Within AM05, NiAgCuAl4 (space group Pm) (remark: doubtful: it includes the strain energy of another functional's geometry) is found to have an energy of mixing from Ag2CuAl4 and Ni2CuAl4 in the R3m structure of 29.00 meV/atom.